Simulation summary

With r²SCAN, we obtain for Mn2Ni4Zn2C [I4/mmm] a maximum sphere-projected spin moment of 3.02 μ_B.

With r²SCAN, we obtain for Y9Mg4Co [P6_3/mmc] a Js of 0.041 T and a degree of spin polarisation at the Fermi energy of -18 %.

With r²SCAN, we obtain for NbIr3In2 [P4/mmm] an interband ε2 averaged over 800–2500 nm of 26.

With r²SCAN, we obtain for ScZr2TaC4 [P2/m] an unscreened free-carrier plasma energy ħω_p of 3.45 eV, a minimum unscreened ħω_p over polarizations of 3.39 eV, a lowest volume plasmon energy Ep of 16.69 eV, a fraction of incident sunlight absorbed by an opaque specimen of 51 %, a visible transmittance T_vis at a film thickness of 10 nm of 32 % and a width of the energy range where the principal components of Re ε differ in sign of 0.00 eV.

With r²SCAN, we obtain for Co2Pt3 [I4/mmm] an optical reflectivity R at 450 nm of 65 %, an optical reflectivity R at 550 nm of 67 %, an optical reflectivity R at 633 nm of 69 % and an optical reflectivity R at 650 nm of 69 %.

Calculations on Rb2MgPu3O12 [R-3m] with r²SCAN yield a volume of 16.9 Å³ per atom.

Calculations on Cs2NaBiCl6 [R-3] with r2SCAN+rVV10 shifted to the HSE06 gap yield a refractive index extrapolated to infinite wavelength of 1.81, an electronic contribution to the dielectric constant of 3.26, a refractive index at 589 nm of 1.85, a static electronic birefringence of 0.002, a birefringence at 589 nm of 0.002 and a Vd of 26.

Calculations on CoMn2Br6 [C2/m] with r2SCAN+U+rVV10 yield a mean Co Bader volume of 11.7 Å^3, a mean Mn Bader volume of 12.1 Å^3 and a mean Br Bader volume of 33.3 Å^3.

With r2SCAN+U, we obtain for CoGa2TeO6 [C2/c] an energy offset ΔE to the next same-spin valence band of 0.00 eV.

Calculations on IrPd8Pt2 [C2/m] with r²SCAN yield an E_f of 0.04 eV/atom.

Calculations on Ca4AgAuN2 [Amm2] with r²SCAN yield a volume-specific absorption cross-section σ_abs/V of a small sphere in H₂O (400–700 nm) of 22 μm²/μm³ and a volume-specific absorption cross-section σ_abs/V of a small sphere in H₂O (700–1350 nm) of 6.5 μm²/μm³.

Calculations on RhPt2Cu [R-3m] with r²SCAN yield an optical reflectivity R at 450 nm of 70 %, an optical reflectivity R at 550 nm of 73 %, an optical reflectivity R at 633 nm of 74 % and an optical reflectivity R at 650 nm of 75 %.

With r²SCAN, we obtain for Ba2In3Ga4Al [P-4m2] a volume-specific absorption cross-section σ_abs/V of a small sphere in H₂O (400–700 nm) of 12 μm²/μm³ and a volume-specific absorption cross-section σ_abs/V of a small sphere in H₂O (700–1350 nm) of 4.7 μm²/μm³.

Calculations on SrMnRuGe2 [I-4m2] with r²SCAN yield a magnetic moment per atom of 0.58 μ_B/atom.

With r²SCAN, we obtain for SrCaAgAu [Amm2] a calculated Eg (with SOC) of 0.00 eV.

Calculations on ScTaN2 [P6_3/mmc] with HSE06 yield a calculated VBM–CBM gap of 0.16 eV.